DFT results

Rh (Fm-3m, cubic), freestanding NW (wire axis ∥ [111], D = 0.56 nm), 12 atoms/cell, 300 K, I ∥ wire axis by RPBE on rescaled r2SCAN geometries (remark: not checked against measurements; a lower magnetic state may have been missed) → ballistic Landauer conductance 2.85 G₀, G_ballistic/A 0.859 ×10¹⁵ S/m², Sharvin conductance per unit area relative to the bulk value 0.397, conductivity relative to bulk at the same constant relaxation time 0.151, majority-spin fraction of the ballistic conductance 60 %
gaseous AlF3(NHMe2), name: (dimethylamine)trifluoroaluminium by ωB97M-V//ωB97X-D3(BJ) (remark: not checked against measurements; the ion is at best metastable) → vertical photodetachment energy of the anion (loosely associated fragments) 2.35 eV
aqueous cleavage of the Si-O bond of Si(CH3)3-OSi(OH)3 (a cluster model of a silylated oxide or low-k film) by water (helped by H3PO4), direct mechanism with no adduct intermediate, 3 additional explicit waters, etchant concentration 1 mol/L by ωB97M-V/SMD//B3LYP-D4 (remark: this method missed its lab check) → gas-phase electronic energy component of the Gibbs free energy of activation at 25 °C 72.4 kJ mol⁻¹, implicit-solvent correction to the activation free energy at 25 °C -52.5 kJ mol⁻¹, zero-point energy contribution to the Gibbs free energy of activation at 25 °C 14.0 kJ mol⁻¹, thermal enthalpy correction to ΔG‡ (excluding ZPE) at 25 °C -2.2 kJ mol⁻¹, −TΔS‡ at 25 °C 62.6 kJ mol⁻¹
polar Pca2₁ Hf0.5Zr0.5O2 containing Gd on 6.25% of cation sites together with compensating O-site vacancies on 1.56% of O sites, (111) layer under equibiaxial strain of +2%, one Hf15Zr15Gd2O63 special quasi-random cell, domain-wall-free polarization reversal through the tetragonal phase by HSE06 on r2SCAN+rVV10 geometries (remark: the tetragonal structure is distorted; 4f levels left out) → calculated energy gap (at the transition state) 5.17 eV
AlHBr_ads → AlBr_ads + H_ads on aluminum-terminated Al3Ti(110) by r2SCAN+rVV10//rev-vdW-DF2 (remark: this method puts whole depositions too far uphill) → reaction energy with each species adsorbed separately 0.07 eV
vacant O site in low-density amorphous InGaZnO4 (mass density 4.75 g/cm³), mean for O sites with a first coordination shell of 1 In, 1 Ga and 2 Zn by DFT (r2SCAN) (remark: a learned potential made the glass; not checked against measurements) → ΔE relative to the O-site average, q = +2 0.01 eV
TaI5 + SiH2Cl2 → Ta(SiHCl2)I4 + HI (silylation, gas phase) by ωB97M-V//ωB97X-D3(BJ) → Eckart κ(T) for the highest transition state at T = 100 °C 1, Eckart κ(T) for the highest transition state at T = 200 °C 1, Eckart κ(T) for the highest transition state at T = 300 °C 1, Eckart κ(T) for the highest transition state at T = 400 °C 1
a-SiO2 in the dried state (surface concentration of free OH: 1.4/nm²) with Si sites that are strained and exposed, reaction Si3H8 → SiH2(SiH3)* + SiH3* (opening one of the surface's Si-O bonds), at a gas pressure of 10 Pa, in a 1.45 nm² simulation cell by transition-state theory on r2SCAN+rVV10 (remark: this method missed its lab check on sticking probabilities; one patch of a glass that a learned potential made; the slab has a lower form; with estimated vibrations) → base-10 logarithm of the per-site net rate in s⁻¹ at 150 °C, assuming no competing reactions -9.2, base-10 logarithm of the per-site net rate in s⁻¹ at 250 °C, assuming no competing reactions -7.7, base-10 logarithm of the per-site net rate in s⁻¹ at 350 °C, assuming no competing reactions -6.7, base-10 logarithm of the per-site net rate in s⁻¹ at 450 °C, assuming no competing reactions -6.0
adsorbate-free Cu(111), reaction MoCl4* → MoCl3* + Cl* (further dissociation; following MoCl5 → MoCl4* + Cl*; the grafted Mo is bonded to three Cu of the surface), 0.88 nm² surface cell by rev-vdW-DF2//r2SCAN+rVV10 (remark: not checked against measurements) → reaction energy, E(products) − E(reactants) 0.43 eV
hydroxylated monoclinic ZrO2(-111), with 4.5 bridging OH per nm², reaction OH* + EtSH → SEt* + H2O (surface group's replacement), 1.33 nm² cell by RPBE//r2SCAN+rVV10 (remark: not checked against measurements) → pre-reaction adsorption energy, negative when bound 0.04 eV
gaseous SiBr2, name: dibromosilylene by ωB97X-D3(BJ) → distance from the silicon centre to a ligand bromine atom 2.234 Å, θ_Br-Si-Br 101 degrees
Se-doped wurtzite Zn0.67Mg0.33O (2.08% anion substitution), fully relaxed, single Zn32Mg16O47Se SQS, single domain by DFT (r2SCAN) (remark: not checked against measurements) → piezoelectric modulus e33 1.42 C/m2, piezoelectric modulus e31 -0.61 C/m2, piezoelectric modulus e15 -0.45 C/m2, piezoelectric stress constant e31,f of a clamped thin film -1.37 C/m2
chlorine-passivated Si(100)-2×1 surface with a single Cl on every dimer atom, reacted HfBr4 (split into Br3ClHf (with Cl from the slab, with no bond to the surface) and Br (on Si)), adsorbate coverage of 0.85 per nm² by r2SCAN on r2SCAN+rVV10 geometries (remark: other products may be lower) → vacuum-level shift upon adsorption (vs. the adsorbate-free surface) 0.04 eV
β-Si3N4(0001) with 6.0 NH2 and 6.0 NH per nm², then modified (added HCl: 0.7 per nm²), recoil ejection of Cl from the surface, kick along the outward normal to the Cl atom, which has no covalent bonds to the surface and is outermost, 1.50 nm² cell at 0 K by RPBE on r2SCAN geometries (remark: not checked against measurements; it's an ion on the surface but leaves neutral, so this includes moving an electron) → single-point removal energy of neutral Cl with no geometry optimization 5.05 eV
amorphous In-Ga-Zn oxide (In:Ga:Zn = 5:1:6), O atom (bonded to 1 In and 3 Zn at 1.88 to 2.19 Å), defect-free, quenched sample 4 by HSE06 on r2SCAN geometries (remark: such values missed their lab check; a learned potential made the glass) → C_Q(¹⁷O) -2.90 MHz
monoclinic HfO2, interstitial Ni atom, charge +3, spin 1/2, about C1 symmetry, nucleus: Ni with 4 O at 1.83 Å and 2 Hf at 2.56 to 2.61 Å, part of the defect and with the most spin by hybrid DFT (HSE06) → net spin within the atom's Voronoi cell 0.960 electrons, PAW-sphere s spin population of the atom 0.025 electrons, integrated p spin density inside the atomic PAW sphere 0.005 electrons, d-orbital spin population in the atom's PAW sphere 0.904 electrons
GaP, Ti at the Ga position, most stable geometry for each charge state by DD-r2SCAN (remark: not checked against measurements) → ε(1+/0) − E_v 0.67 eV, pressure coefficient of the (+1/0) charge transition level with respect to the valence band edge 2 meV/GPa, pressure coefficient of E_C − ε(+1/0) -20 meV/GPa [experimental value: GaP (F-43m): defect level above the valence band = 1 eV (for Ti, donor)]
organosilica glass (SiCOH) with equimolar CH3 and Si (model composition Si22C22O33H66), one CO2 molecule, diffusion bottleneck in a single cell, its center 0.97 Å from the closest atom of the guest-free glass, closest contact d(O–H) = 2.51 Å by r2SCAN+rVV10 (remark: not checked against measurements; the glass is a bond-switching model; a lower path may be missing) → permeation energy barrier ΔE_perm (top of the easiest pathway through the glass, with the free gas as zero) -0.01 eV, diffusion energy barrier ΔE_diff (top of the easiest pathway through the glass, with the lowest-energy site as zero) 0.42 eV, ZPE correction to the activation energy of permeation 0.02 eV
rutile GeO2 (P42/mnm), W on Ge's site, in its lowest form at each charge by DFT (r2SCAN) (remark: the supercell may bias an open shell's anisotropy; not checked against measurements) → sensitivity of the defect formation energy to biaxial tensile strain in the (001) plane, charge state +1, electron chemical potential at the VBM -51 meV/%, first derivative of the defect formation energy with respect to tensile strain, [100] uniaxial stress, q = +1, Fermi level pinned at the top of the valence band -14 meV/%
gaseous GaCl2(AsH3), name: (arsine)dichlorogallium by binary-encounter-Bethe (BEB) theory on Hartree-Fock orbitals with an ωB97M-V threshold (remark: not checked against measurements) → k_iz (Maxwellian, T_e = 2 eV) 4.8e-16 m³/s, k_iz (Maxwellian, T_e = 3 eV) 3.5e-15 m³/s, k_iz (Maxwellian, T_e = 5 eV) 2.2e-14 m³/s, k_iz (Maxwellian, T_e = 10 eV) 1.1e-13 m³/s
Pca21-phase HfO2 doped with 12.5% La and 6.25% Ce (cation-site basis) and containing 3.12% compensating O vacancies (O-site basis), cell and ions relaxed to zero stress, single Hf26La4Ce2O62 SQS cell by DFT (LDA) (remark: the polar phase is strongly distorted) → direction-averaged clamped-strain static permittivity 25.6, long-axis (a) static dielectric constant, strain-clamped 22.8, low-frequency dielectric constant along [010], clamped cell 26.1, κ along the polar axis c (static, fixed strain) 27.8
wurtzite ZnO (P63mc), Mg on Zn's site next to a vacancy of Zn, charge 0, spin 1, about C1 symmetry, nucleus: Zn with 4 O at 1.94 to 2.01 Å, 5.31 Å from the atom with the most spin by hybrid DFT (HSE06) (remark: the isotropic part lacks core polarization) → isotropic hyperfine coupling constant of ⁶⁷Zn -8.86 MHz, ⁶⁷Zn anisotropic hyperfine constant b (A∥ = a + 2b) -0.81 MHz
adlayer of hfac on Ir(111), 1.61 nm² cell, hfac: hexafluoroacetylacetonate by optB88-vdW//rev-vdW-DF2 (remark: not checked against measurements) → average formation energy per adsorbate at a coverage of 0.6 nm⁻², relative to gas-phase H2O, CH4, HF and H2 8.30 eV, average formation energy per adsorbate at a coverage of 1.9 nm⁻², relative to gas-phase H2O, CH4, HF and H2 8.14 eV, average formation energy per adsorbate at a coverage of 2.5 nm⁻², relative to gas-phase H2O, CH4, HF and H2 8.23 eV, average formation energy per adsorbate at a coverage of 3.1 nm⁻², relative to gas-phase H2O, CH4, HF and H2 8.54 eV
amorphous Al2O3 with 7.2 OH groups/nm², surface Al atom (bonded to 5 O, and to F of the adsorbate; 1.9 Å below the adsorbate-free surface's top heavy atom) beside intact adsorbed XeF2, adsorbate coverage of 0.90 per nm² by HSE06 ΔSCF on r2SCAN+rVV10 geometries (remark: its lab check passed, but had no case like this; one small patch, and a learned potential made the glass; the surface is metastable, as it has a lower form; its calibration, in a metal, may not carry over; at best metastable, as a reacted form is lower) → aluminum 2p3/2 ionisation energy referred to the adsorbate-free surface's vacuum level after calibration against a single measured line 80.06 eV
TaN(001)/a-HfO2/TaN(001) (+4.8 O/nm²), O atom (bonded to 3 Hf at 2.09 to 2.15 Å; 1.9 Å from the defect's centre; 4.3 Å into the amorphous HfO2 from the electrode's outer plane) at an O vacancy (3.8 Å into the amorphous HfO2 from the electrode's outer plane) in a stack by LAK ΔSCF on r2SCAN geometries (remark: atoms' shifts narrowly missed their lab check; one small model of the interface; the stack has a lower, rebuilt form; the oxide's binding energies are probably too high) → O 1s BE (vs. E_F, calibrated to one measured line) 531.83 eV
decomposition of chemisorbed or physisorbed C2H5 to surface-bound C2H4 and H on Co/Si-terminated CoSi(100) by harmonic transition-state theory on optB88-vdW//rev-vdW-DF2 (remark: the same calculation in rev-vdW-DF2 missed its lab check on barriers) → log10(k_f/s⁻¹) at 200 °C 6.0, log10(k_f/s⁻¹) at 300 °C 7.3, log10(k_f/s⁻¹) at 400 °C 8.1, log10 of the reverse rate constant in s⁻¹ at 300 °C, per site at unit coverages 7.2
Re grown pseudomorphically on Pd(111), 2 atomic layers thick by r2SCAN+rVV10 (remark: the slab's magnetism may be an artefact) → workfunction 5.10 eV, minimum first-layer–substrate Pd distance 2.73 Å, QTAIM (Bader) charge per atom of the first layer 0.24 e, unsigned Hirshfeld spin moment per atom in the outermost layer 0.00 μB, top-layer d-band centroid relative to the Fermi energy -0.47 eV
amorphous In-Ga-Zn oxide (In:Ga:Zn = 2:3:1), In atom (bonded to 5 O; 3.18 Å from the defect) at interstitial H (charge -1; as a hydroxyl; nearest metals Zn at 2.5 Å, Ga at 2.6 Å, In at 2.8 Å, In at 2.9 Å and In at 3.0 Å) by LAK on r2SCAN geometries (remark: such values missed their lab check, which had only other elements; a learned potential made the glass; metals trap two of the electrons, and in HSE06 such forms are almost never as stable as charge +1; includes a lasting rearrangement of the glass) → ¹¹⁵In quadrupole coupling C_Q (eQV_zz/h) -312 MHz
an isolated pair of neutral Fe and Kr atoms, lowest electronic state found, spin-unrestricted by scalar-relativistic r2SCAN → number of unpaired electrons (n_α − n_β) at r = 1.2 Å 2, number of unpaired electrons (n_α − n_β) at r = 1.3 Å 2, number of unpaired electrons (n_α − n_β) at r = 1.4 Å 2, number of unpaired electrons (n_α − n_β) at r = 1.5 Å 2, number of unpaired electrons (n_α − n_β) at r = 1.6 Å 2, number of unpaired electrons (n_α − n_β) at r = 1.8 Å 4
clean tungsten (110) surface, reaction [C4H9N]H* + Hf(NMe2)4 → [C4H9N]Hf(NMe2)3* + HNMe2 (Hf(NMe2)4 = tetrakis(dimethylamido)hafnium) at a full inhibitor layer of butylamine (bound by BuNH2 → C4H10N* + ½ H2; 6.1 per nm²), less one molecule per cell,, 1.48 nm² supercell by optB88-vdW//r2SCAN+rVV10 (remark: not checked against measurements; from a constrained structure, not a true saddle) → transition-state level, with the zero of energy at the separated reactants 6.63 eV, activation barrier from the adsorbed state 7.46 eV
MoOBr4(a) → MoBr4(a) + O(a) on the Mo(111) facet by rev-vdW-DF2 (remark: this method missed its lab check; only an estimate, as no saddle converged; a reactant or product has no intact minimum) → TS energy vs. gas-phase reactant -7.13 eV
reaction Cu(hfac)2(g) + 2 [Al(N(CH3)2)3]2(g) + 4 H2(g) → CuAl2(s) + 2 Al(N(CH3)2)2(hfac)(g) + 8 HN(CH3)2(g), hfac: hexafluoroacetylacetonate by ωB97M-V with measured sublimation enthalpies and rev-vdW-DF2's formation energy of the solid (remark: this method missed its lab check) → enthalpy of reaction at 298 K 1.89 eV